cubic SmTl3 (#221)
functional: r²SCAN
shear modulus: 20.0 GPa
Young's modulus: 53.5 GPa
Poisson ratio: 0.34
density: 11.7 g/cm³
hydrostatic bulk modulus: 54.6 GPa
universal anisotropy index: 0.16